Simulation summary

TASK gives Ga_As near the Al$_2$O$_3$/cation-terminated In$_{0.5}$Ga$_{0.5}$As(001) interface (depth 2.6 Å into In$_{0.5}$Ga$_{0.5}$As from interface 1 (top cation-terminated In$_{0.5}$Ga$_{0.5}$As(001)/Al$_2$O$_3$ interface), bonded to 2 Ga and 2 In) (remark: one site in one model; shallow levels aren't counted; includes a wider rearrangement of the stack; its depth differs with its charge) an energetically favoured charge state with E$_F$ at the top of the In$_{0.5}$Ga$_{0.5}$As valence band of 2 e and a most stable defect charge when the Fermi energy is at the bottom of the In$_{0.5}$Ga$_{0.5}$As conduction band of 0.00 e. TASK gives V_P near the interface of pseudomorphic In$_{0.5}$Ga$_{0.5}$As on InP(001) (5.2 Å deep in InP, measured from interface 1, 4-fold coordinated by In) (remark: one site in one model; shallow levels aren't counted) an energetically favoured charge state with E$_F$ at the top of the In$_{0.5}$Ga$_{0.5}$As valence band of 1 e and a most stable defect charge when the Fermi energy is at the bottom of the In$_{0.5}$Ga$_{0.5}$As conduction band of -1 e.